{"compound": "BeZn2S3", "space_group": "Imm2", "method": "DFT (LDA)", "calculated bandgap [eV]": 2.84}
{"compound": "YSc₃S₈", "space_group": "P1", "method": "DFT (r2SCAN)", "calculated bandgap [eV]": 1.77}
{"compound": "WMoSi₂", "space_group": "P4mm", "method": "hybrid DFT (HSE06)", "calculated bandgap [eV]": 0.00}
{"compound": "cubic Fe₃O₄", "system": "ε_[001] = -1.5%, uniaxial", "method": "DFT-PBEsol", "calculated bandgap [eV]": 0.00}